Q: What does r2SCAN+rVV10 give for the etch step (*O)SiF3 + COF2(g) → *OCOF + SiF4(g) (COF2 breaking the last Si-O back bond; once the site has reacted with 2 HF) on α-cristobalite SiO2(101) with 4.9 single silanols per nm² (1.63 nm² cell) (remark: charges from the smooth valence density)?
A: The Bader charge of the reacting Si atom at the transition state is 3.31 e, the Bader charge of the reacting O atom at the transition state is -1.46 e, the Bader charge of the reacting C atom at the transition state is 2.27 e and the Bader charge of the reacting F atom at the transition state is -0.67 e.

Q: What does r2SCAN+rVV10 give for the reaction [CHO2]* + MoO2Cl2 → Cl* + [CHO2]MoO2Cl at a full inhibitor layer of HCOOH (bound by HCOOH + NH2* → CHO2* + NH3; 4.3 per nm²), less one molecule per cell, on a-Si₃N₄ with 4.3 NH₂/nm² and 4.3 NH/nm² (1.16 nm² periodic slab model) (remark: an unconfirmed saddle; one patch of a glass that a learned potential made; the slab has a lower form)?
A: The Bader charge of the reacting Si atom at the transition state is 3.06 e, the Bader charge of the reacting O atom at the transition state is -1.24 e, the Bader charge of the reacting Mo atom at the transition state is 2.57 e and the Bader charge of the reacting Cl atom at the transition state is -0.72 e.